Computed values

cubic Sc2RuCu [Fm-3m] | r2SCAN | imaginary dielectric function ε2 (interband only) at 3 eV: 12 | imaginary dielectric function ε2 (interband only) at 5 eV: 9.4
monoclinic Na4Pu3MoN8 [Cm] | r2SCAN | nearest-neighbour Mo–N distance: 1.83 angstrom | nearest-neighbour Pu–N distance: 2.13 angstrom | nearest-neighbour Na–N distance: 2.43 angstrom
trigonal Li3DyP2 [P-3m1] | r2SCAN | electron effective mass in the ab plane: 0.30 m_0 | c-axis electron effective mass: 0.45 m_0
rhombohedral Sc3HfPd4 [R-3m] | r2SCAN | Sc 3d contribution to N(EF) in states per eV per Sc atom: 0.72 | Hf 5d contribution to N(EF) in states per eV per Hf atom: 0.85 | Pd 4d contribution to N(EF) in states per eV per Pd atom: 0.19
tetragonal BaRu2Ga2C [P4/mmm] | r2SCAN | formation energy per atom: -0.30 eV atom⁻¹
NbRhZn [Imm2] | r2SCAN | average volume of niobium atoms by Bader partitioning: 14.1 Å3 | average volume of rhodium atoms by Bader partitioning: 17.9 Å3 | average volume of zinc atoms by Bader partitioning: 13.0 Å3
monoclinic AgBi(CO3)2 [C2/c] | r2SCAN | hole mass 19° off [101]: 1.6 m_0 | effective mass of holes in the [10−1] direction: 10 m_0 | hole effective mass along the b axis: 23 m_0
monoclinic K2TlCeS4 [P2/m] | r2SCAN+rVV10 | thallium electric field gradient (Vzz): 10.2 ×10²¹ V/m² | asymmetry parameter η of the Tl EFG tensor: 0.47
monoclinic Ca4Rh8P7 [P21/m] | r2SCAN | Rh 4d electron count per atom (filled states): 8.4 | rhodium 4d band centre (filled states only, Fermi level at zero): -3.33 eV | P 3p electron count per atom (filled states): 3.7 | phosphorus 3p band centre (filled states only, Fermi level at zero): -4.53 eV
orthorhombic Ti6TaBi [Amm2] | r2SCAN | maximum spin moment within an atomic sphere: 0.96 Bohr magnetons | total energy of the lowest non-AM ordering minus that of the lowest AM ordering: -11 meV per magnetic atom
monoclinic Nb3VMo [C2/m] | r2SCAN | Nb 4d contribution to N(EF) in states per eV per Nb atom: 0.77 | V 3d contribution to N(EF) in states per eV per V atom: 1.04 | Mo 4d contribution to N(EF) in states per eV per Mo atom: 0.53
triclinic BiNiCrO5 [P-1] | r2SCAN+U | onset of opposite-spin states below the top of the valence band: 1.15 eV | spin splitting between the conduction band edges: 0.94 eV